DFT results

Compound & Symmetry & Case & Theory & Result \\
\hline
Hf2NbTa2C5 & Imm2 & - & PET-MAD-S 1.6 (machine-learned potential) & incompressibility 245 GPa \\
Cu$_5$Na$_3$O$_4$ & Cm & neutral missing O atom ($\mathrm{v_{O}}$) (next to 2 Cu), 24 atoms per supercell, pure elements as reference & SevenNet-0+D3(BJ) (machine-learned potential) & energy of formation 4.13 eV \\